Simulation summary

According to r2SCAN on HSE06 geometries, the Sn-S pair (Sn_Hf–S_O) in monoclinic hafnium oxide (P2₁/c) (S = 1/2 center of charge -1 and roughly C1 symmetry, on the O site coordinated by 3 Hf at 2.08 Å on average) (remark: this charge is never the stable one) has a total hafnium spin population of 0.12 electrons, a total oxygen spin population of 0.39 electrons, a total sulfur spin population of 0.15 electrons and a total tin spin population of 0.34 electrons.